GaSiO₃ (P-31m, #162) was studied in HSEsol, where its calculated band gap equals 5.33 eV.

Within DFT-r2SCAN, AgInTeS (I2₁2₁2₁, #24) is found to have a formation energy per atom of -0.45 eV/atom.

Within DFT-PBEsol, a substitutional aluminum impurity at the cadmium site (site 3 of 3) in Cd₃AsI₃ (Pm, #6) (1 of 12 replaced) is found to have a calculated widest band gap in the vicinity of the Fermi level of 1.048 eV and a calculated energy separation between the highest filled and lowest empty states of 0.000 eV.

A (001) film of Mo (about 8 Å thick, with W for the outermost Mo) was studied in vdW-DF3-opt2, where its density of states within about 0.2 eV of the Fermi energy equals 0.913 states/eV per atom.

Al₆PAs₃Sb₂ (Pm, #6) was studied in DFT-PBEsol, where its Hill shear modulus equals 35.92 GPa, its Hill Young's modulus E_H equals 91.29 GPa, its Poisson's ratio (Voigt–Reuss–Hill average) equals 0.271 and its Vickers hardness H_V from an empirical formula equals 5.424 GPa.

Cd3BPO7 (Cm) was studied in DFT-r2SCAN, where its formation energy per atom equals -2.02 eV/atom.

HfTa₂MoC₃ (R3m, #160) was studied in DFT-HSE06 (remark: doubtful: it includes the strain energy of another functional's geometry), where its formation energy per atom equals -0.59 eV/atom.

Within optB88-vdW, BaSrNiSbO₆ (F-43m, #216) is found to have a V/N of 13.1 Å³ per atom.

The (100) surface plane of Ta₄W₄Mo₃ (C2/m, #12) (14.3 Å thick film) was studied in DFT-HSE06, where its E_vac − E_F equals 3.82 eV.

Within DFT-PBEsol, the (11-20) surface plane of RbScS₂ (R-3m, #166) (11.4 Å thick film) is found to have a surface energy γ of 0.53 J/m^2.

Within HISS, the (100) surface plane of Mg₂ZnN₂ (I4/mmm, #139) (4.7 Å thick film) is found to have a calculated band gap of 0.00 eV.

Within optPBE-vdW, the (001) surface plane of perovskite CaCrO₃ (10.5 Å thick film) (remark: not the ground state) is found to have a total magnetic moment per atom of 0.40 Bohr magnetons per atom.

Within r²SCAN+D4, Ag2BiSbO2S2 (Imma) is found to have a calculated band gap of 0.68 eV.

Within DFT-PBEsol, TaW₂MoP₄ (P-6m2, #187) is found to have a formation energy per atom of -0.69 eV/atom.

Within SevenNet-0 (machine-learned potential), a neutral Y-on-Ir antisite in Y2Ir3Ga (P63/mmc) (36-atom cell, from the pure elements) is found to have a defect formation enthalpy ΔH_f of 1.57 eV.

Within DFT-PBEsol, the (010) surface plane of AlBN₂ (Pc, #7) (5.6 Å thick film) is found to have a surface energy γ of 2.37 J/m^2.